First-principles data

1. bare r-TiO2(110) (rutile phase), surface Ti atom (bonded to 5 O, and to S of the adsorbate; 1.0 Å below the adsorbate-free surface's top heavy atom) beside the adsorbed product of the step H2S → SH* + H* (H2S dissociates at a bond to H), adsorption density 0.87 nm⁻²: PBEsol ΔSCF on r²SCAN+rVV10 geometries (remark: its lab check passed, but had no case like this; the product may have lower forms; less sure for a transition metal in a compound) E_B(Ti 2p3/2) − E_B(substrate Ti 2p3/2) -0.07 eV
2. clean (110) facet of RuAl, ordered monolayer of the phosphonic acid C6H7O3P (R-PO(OH)2 → RPO3H* + ½ H2, R = phenyl), 3.99 × 10¹⁴ molecules/cm², 2 per cell: rev-vdW-DF2 (remark: this kind of calculation missed its lab check; r2SCAN+rVV10's magnetism here may be an artefact; such tilts were far too large) mean tilt angle θ of the tails relative to the surface normal 27.5 °
3. polar Pca2₁ HfO2 with cation-site fractions of 3.12% Ca and 3.12% Mo, 0 GPa, Hf30CaMoO64 quasirandom supercell, single configuration, single domain, 1-axis on the long axis, 3-axis on the polarization vector as defined from cubic fluorite: GGA-PBEsol (remark: not checked against measurements) stress-form piezoelectric constant (e33) -1.39 C/m², stress-form piezoelectric constant (e31) -2.00 C/m², stress-form piezoelectric constant (e32) -1.53 C/m², stress-form piezoelectric constant (e15) -0.27 C/m², stress-form piezoelectric constant (e24) 0.71 C/m²
4. wurtzite GaN with Zn on 25% of the cation sites and Ge on 25% of the cation sites, stress-free, one quasi-random Ga24Zn12Ge12N48 cell, uniform polarization reversal through the layered hexagonal structure: LDA (remark: not checked against measurements) ferroelectric switching energy barrier 445.5 meV per formula unit, E_reversed − E_initial (dopants fixed in place) 9.1 meV per formula unit, ½ΔP on switching, c-axis component 137.0 μC/cm2